Calculated properties

When a Ga atom (neighbours O at 1.93, 1.96, 2.04 and 2.08 Å; H at 1.57 Å; nearest metal Ga at 2.98 Å; 1.57 Å from the defect) at an O vacancy holding two H (charge +2; as one H on metal and a hydroxyl; the missing O was bonded to 3 Ga; nearest metals Ga at 1.8 Å, Ga at 2.3 Å, Ga at 2.7 Å, Ga at 3.0 Å and Ga at 3.0 Å) in a-In-Ga-O (cation ratio In:Ga = 1:2) is calculated with LAK ΔSCF on r2SCAN geometries (remark: not checked against measurements; a learned potential made the glass; without the cell's charged background, about 0.2 eV higher per unit of positive charge), the Ga 2p binding energy relative to the average for gallium in the defect-free film is 0.39 eV.